1. NaCl-type Zn0.67Mg0.33O with Be substituting 16.7% of the cations, fully relaxed, single Zn24Mg16Be8O48 SQS: r2SCAN+rVV10 (remark: this method missed its lab check) relative energy (wurtzite phase = 0) 113.9 meV per formula unit
2. tetragonal ZrO2 (space group P4_2/nmc, #137), interstitial magnesium: r²SCAN (remark: a lower state may be missing) unpaired electron count at charge +2 0.0, unpaired electron count at charge +1 1
3. Ba-substituted perovskite SrTiO3 (1 Ba on Sr sites per 4 formula units), (001) film clamped to the lattice of LaNiO3, space group Cmm2, pseudocubic axes a ≤ b: DFT-LDA (remark: the same calculation in PBEsol on the r2SCAN+rVV10 structure missed its lab check; for one orientation of the dopants) optical dielectric constant ε_opt (E ∥ a) 6.30, ion-clamped dielectric constant along b 6.23, optical permittivity ε_∞ along c 5.55
4. gas-phase electron-impact dissociative ionization e + MoCl(CO)5 → MoCl(CO)4⁺ + CO + 2e: r2SCAN-D4//ωB97X-D3(BJ) (remark: not checked against measurements; a ground state's spin is unsure) minimum energy thermochemically required for the reaction at 0 K 9.27 eV
5. monoclinic ordered In0.125Al0.875N (space group Cm, #8), sulfur substitutional on nitrogen, ordered alloy structure, 2a position with 4 bonds to Al averaging 1.94 Å in the host, μ − μ(element) = -1.41 eV for S and -0.2 eV for N: r2SCAN with HSE06 band edges (remark: not converged with the cell's size; not checked against measurements) E_form at the VBM (q = +1) -0.24 eV, E_form at the VBM (q = -1) 9.48 eV, formation energy (E_F = E_g/2) 2.03 eV
6. RuSb (space group Pnma), r2SCAN structure, axes b < a < c: HSE06 + Boltzmann transport with a constant relaxation time (remark: the same calculation in r2SCAN missed its lab check on Hall coefficients for a constant mean free path; a component's sign depends on the scattering that is assumed) ordinary low-field Hall coefficient R_H for B ∥ a at 295 K (negative for electrons) 1.92 ×10⁻¹⁰ m³/C, ordinary low-field Hall coefficient R_H for B ∥ b at 295 K (negative for electrons) -2.89 ×10⁻¹⁰ m³/C, ordinary Hall resistivity per unit field ρ_H/B at 295 K for weak B along c (negative for electron-like conduction) 0.667 ×10⁻¹⁰ m³/C, direction-averaged initial slope dρ_H/dB of the ordinary Hall resistivity at 295 K (negative if electron-like) -0.100 ×10⁻¹⁰ m³/C
7. aqueous cleavage of the B-N bond of B(OH)2-NHB(NH2)2 (a cluster model of boron nitride) by acid hydrolysis with H3O⁺, with 3 extra explicit water molecules and 1 M etchant, via an associative route: r2SCAN-D4/SMD//B3LYP-D4 (remark: this method missed its lab check; the change with temperature is unreliable) decadic logarithm of the Eyring–Polanyi rate per bond in s⁻¹ at 80 °C with etchant at 1 mol dm⁻³ 6.0, decadic logarithm of the Eyring–Polanyi rate per bond in s⁻¹ at 160 °C with etchant at 1 mol dm⁻³ 5.7
8. gas-phase dissociation Nb(NtBu)Cl3 → NbCl3 + NtBu: ωB97M-V//ωB97X-D3(BJ) (remark: not checked against measurements) bond dissociation energy D_0 5.45 eV
9. clean silicon (001) 2×1 surface under an equibiaxial in-plane strain of +1.5%, reaction SiHCl3(g) → SiHCl2* + Cl* (dissociative adsorption; the two halves go to the two atoms of one dimer) at whichever two nearby dimer atoms give the lowest path (bare Si and bare Si), surface supercell of 2.44 nm²: RPBE//r2SCAN+rVV10 (remark: r2SCAN+rVV10 missed its lab check on barriers; a barrierless path may exist) surface reaction barrier from the adsorbed reactant, E_act 0.22 eV, energy of the transition state above the separated reactants 0.36 eV, reverse barrier 1.94 eV, max(E_j − E_i) over all states i and later states j of the reaction path 0.36 eV
10. amorphous SiO2 film surface with an areal OH density of 4.1/nm², reaction O-H* + Hf(OtBu)4 → O-Hf(OtBu)3* + tBuOH (Hf(OtBu)4 = tetrakis(tert-butoxo)hafnium) at a full inhibitor layer of bis(dimethylamino)dimethylsilane (bound by SiMe2(NMe2)2 + H* → SiC4H12N* + C2H7N; 2.1 per nm²), less one molecule per cell,, supercell area of 1.45 nm²: rev-vdW-DF2//r2SCAN+rVV10 (remark: not checked against measurements; crowded by its periodic images; one patch of a glass that a learned potential made; the reference layer relaxed to a lower form; the slab has a lower form) E_TS − E_IS, with the adsorbed state as initial state (IS) 0.68 eV
11. alpha-As2Te3, zirconium substitutional on arsenic, 4i Wyckoff site, 6 Te neighbours, mean distance 2.87 Å: r2SCAN+rVV10 with HSE06 band edges (remark: not converged with the cell's size; spin-orbit coupling matters here, and is left out; less sure for a partly filled d or f shell; a charge may not be stable; this method missed its lab check) ε(+/-) − E_v 0.73 eV, E_c − ε(+/-) 0.03 eV
12. reduced-density amorphous InGaZnO4 (ρ = 5.53 g cm⁻³), O atom (bonded to 3 In and 1 Ga at 1.86 to 2.29 Å), melt-quench model no. 1, without defects: LAK on r2SCAN geometries (remark: such values missed their lab check; a learned potential made the glass) C_Q (e²qQ/h) of ¹⁷O -2.38 MHz
13. hexagonal La2O3, oxygen interstitial, charge +1, spin 1/2, about Ci symmetry, nucleus: La with 7 O at 2.29 to 2.73 Å, 2.58 Å from the atom with the most spin, mean of 2 alike: PBEsol on HSE06 geometries (remark: this charge is never the stable one; the isotropic part lacks core polarization) ¹³⁹La Fermi contact hyperfine coupling -7.38 MHz, axial component T of the ¹³⁹La A-tensor (A∥ = a_iso + 2T) 1.40 MHz
14. process IrO2(g) + e⁻ → IrO(g) + O⁺(g) + 2e⁻: r2SCAN-D4//ωB97X-D3(BJ) (remark: not checked against measurements; includes a large, rough spin-orbit shift; a ground state's spin is unsure) minimum energy thermochemically required for the reaction at 0 K 19.46 eV
15. bare tetragonal W2N(001), of the β-Mo2N type, reaction SiMe3(NMe2) → C5H14NSi* + H* (by C-H scission, on the surface's metal atoms; SiMe3(NMe2) = (dimethylamino)trimethylsilane), in-plane cell area 1.46 nm², pressure of the gas 10 Pa: transition-state theory on rev-vdW-DF2//r2SCAN+rVV10 (remark: this method missed its lab check on sticking probabilities; a structure isn't fully relaxed; its electronic state is in doubt; the slab has a lower form) log₁₀ of the net reaction rate per surface site (s⁻¹) at 150 °C, side reactions ignored 4.4, log₁₀ of the net reaction rate per surface site (s⁻¹) at 250 °C, side reactions ignored 4.3, log₁₀ of the net reaction rate per surface site (s⁻¹) at 350 °C, side reactions ignored 4.0, log₁₀ of the net reaction rate per surface site (s⁻¹) at 450 °C, side reactions ignored 3.2
16. vacant O site in amorphous In2O3, O-site average, CN(O–In) = 4: r²SCAN (remark: a learned potential made the glass; not checked against measurements) energy relative to the mean O site, charge state +2 0.06 eV
17. BMe3 adsorbed on bare RuAl(110), molecular adsorption, coverage 1.00 nm⁻²: r2SCAN+rVV10 Q_Bader(adsorbate), net -0.46 e, Δφ upon adsorption -0.54 eV
18. single adatom of Ru on Cu(111) with one quarter of its top-layer sites taken by Al: transition-state theory on r2SCAN+rVV10 (remark: not checked against measurements; functionals disagree on its spin; the added element's arrangement is assumed; only a scale, as the barrier is under 3 kT) single-path hopping rate in the most favourable direction at 250 °C 1.8e+11 s⁻¹, single-path hopping rate in the most favourable direction at 400 °C 3.1e+11 s⁻¹
19. bare Ru(0001), reaction [C4H9S]* + Ru(EtCp)2 → EtCp* + [C4H9S]Ru(EtCp) (Ru(EtCp)2 = bis(ethylcyclopentadienyl)ruthenium) at a full inhibitor layer of butanethiol (bound by BuSH → C4H9S* + ½ H2; 5.7 per nm²), 1.57 nm² cell, gas at 10 Pa: transition-state theory on rev-vdW-DF2//r2SCAN+rVV10 (remark: not checked against measurements; from a constrained structure, not a true saddle; with estimated vibrations) decadic logarithm of the rate coefficient in s⁻¹ for reaction out of the adsorbed state at 250 °C -69.2
20. Ir cluster with 4 atoms on Rh(111), most favorable lying-down configuration: GGA-PBEsol r_min(Ir-Ir) within the cluster 2.40 Å, shortest bond length to surface Rh 2.46 Å, cluster net charge from Bader analysis -0.18 e, sum of the Hirshfeld spin moments of the cluster atoms 0.0 μB, energy to detach the cluster from the support with its shape held frozen (positive if bound) 11.71 eV
21. antipolar o-Hf0.5Zr0.5O2 (Pbca) containing 3.12% La and 3.12% Sc on a cation basis plus compensating V_O on 1.56% of the O sublattice, fully relaxed, single Hf15Zr15LaScO63 SQS: r2SCAN+rVV10 Bader charge of La (average) 2.12 e, Bader charge of Hf (average) 2.72 e, Bader charge of Zr (average) 2.69 e, Bader charge of Sc (average) 2.14 e, Bader charge of O (average) -1.36 e
22. the reaction NH* → H* + N* on Si-terminated C54-TiSi2(111): rev-vdW-DF2 N–H distance in the transition state, breaking bond 1.40 Å, magnitude of the imaginary frequency at the transition state in the rigid-slab approximation 1379 cm^-1, transition-state net Bader charge of the adsorbate -1.89 e, change in forward activation energy on including zero-point energy -0.20 eV
23. w-AlN, phosphorus substitutional on nitrogen, charge 0, atom: P with 4 Al at 2.18 to 2.22 Å, part of the defect: r2SCAN ΔSCF (remark: such values missed their lab check, which had only other elements) P 2p core-level binding energy shift relative to substitutional P on the Al site in charge state +2 -7.59 eV, initial-state contribution to the P 2p core-level shift relative to substitutional P on the Al site in charge state +2 -7.31 eV, final-state relaxation contribution to the P 2p BE shift (reference: P on the Al sublattice at charge +2) -0.28 eV
24. tetragonal MoSi2 (space group I4/mmm, #139), copper substitutional on molybdenum, Δμ_i ≤ 0 and vacancy E_f ≥ 0 as the only bounds on the rich limits, no limits from other compounds: optB86b-vdW on r2SCAN geometries (remark: not checked against measurements; may not be converged with the cell's size) E_sol(Cu), Mo-rich, μ_Cu = E_bulk(Cu) 3.13 eV, E_sol(Cu), Si-rich, μ_Cu = E_bulk(Cu) 1.75 eV
25. the reaction Si(CH3)3* → Si(CH3)2* + CH3* on W(110): harmonic transition-state theory on optB88-vdW//rev-vdW-DF2 (remark: the same calculation in rev-vdW-DF2 missed its lab check on barriers) log10 of the forward rate constant in s⁻¹ at 200 °C 8.0, log10 of the forward rate constant in s⁻¹ at 300 °C 8.9, log10 of the forward rate constant in s⁻¹ at 400 °C 9.6, common logarithm of the rate constant of the back reaction in s⁻¹ per site, at 300 °C and unit coverages 4.6
26. perovskite SrTiO3 with 4 La for Sr and 4 Ga for Ti in 8 formula units, one quasi-random cell, stress-free, space group P1: r2SCAN+rVV10 (remark: not checked against measurements) effective coordination number of La 10.1, maximum atomic displacement of La relative to its ideal position 0.09 Å, average distance from Ti to its bonded neighbors 1.946 Å, shortest Ti–X bond (X = any bonded atom) 1.885 Å, effective coordination number of Ti 6, maximum atomic displacement of Ti relative to its ideal position 0.04 Å
27. substitutional defect Al_W in an unsupported 2H-WS2 sheet one monolayer thick: rev-vdW-DF2 (remark: such values missed their lab check) ε(+/0) − E_v -0.05 eV, donor ionization energy (+/0) 1.92 eV, (+1/0) charge transition level relative to the vacuum level -5.98 eV, acceptor ionization energy (0/-) 0.96 eV, E_c − ε(0/-) 0.90 eV, (0/-1) charge transition level relative to the vacuum level -4.97 eV
28. the gas-phase ligand exchange MoCl5 + AlI3 → MoCl4I + AlClI2: ωB97X-D3(BJ) length of the first reactant's molybdenum–chlorine bond undergoing reaction 2.28 Å, Mayer bond order (MBO) of the reactive Mo–Cl bond in the first reactant 1.13, Hirshfeld partial charge on the Mo atom of the first reactant 0.65 e, length of the reacting Al–I bond in the second reactant 2.43 Å, Mayer bond order (MBO) of the reactive Al–I bond in the second reactant 1.29, Hirshfeld atomic charge q(Al) in the second reactant 0.35 e
29. bare Ir(111) slab, Cl atom (in Cl5W; bonded to W, and to Ir of the surface; one of 4 alike) of reacted WCl6 (split into Cl5W (on Ir) and Cl (on Ir)), surface coverage 0.98 nm⁻²: r2SCAN+rVV10 (remark: other products may be lower) chlorine–tungsten bond length 2.54 Å, adsorbate–surface Cl–Ir bond length 2.39 Å, height h above the top non-H atom of the adsorbate-free slab 2.4 Å
30. non-crystalline In–Ga–Zn oxide with [In]:[Ga]:[Zn] = 3:1:2, Zn atom (bonded to 4 O; 3.98 Å from the defect) at an O vacancy (charge +2; the missing O was bonded to 1 In, 1 Ga and 2 Zn; nearest metals Zn at 2.0 Å, Zn at 2.3 Å, In at 2.6 Å, Ga at 2.6 Å and In at 3.3 Å): HSE06 on r2SCAN geometries (remark: such values missed their lab check; a learned potential made the glass) ⁶⁷Zn C_Q 19.7 MHz
31. anatase TiO2 (112) (bulk I41/amd, free-standing slab, 6 cation layers), O → 2 Cl substitution, 1 per 29 Å² on each side: r2SCAN+rVV10 (remark: not checked against measurements) surface energy per unit area (mean of both faces, relative to the crystal and free HCl and H2O at 0 K) 0.65 J/m2, surface reaction energy for HCl on the bare film, per O swapped for 2 Cl with H2O eliminated (negative if downhill) -0.966 eV, absolute electrostatic potential energy difference between the vacuum regions on either side of the slab 0.00 eV, Δ(E_vac − E_VBM) relative to the bare film (bulk VBM, mean of the two faces) 0.65 eV
32. non-crystalline In–Ga–Zn oxide with [In]:[Ga]:[Zn] = 5:1:3, In atom (bonded to 6 O at 2.16 to 2.40 Å), melt-quench model no. 1, without defects: r2SCAN with semicore states (remark: such values missed their lab check, which had only other elements; a learned potential made the glass) ¹¹⁵In NMR quadrupolar coupling parameter C_Q 177 MHz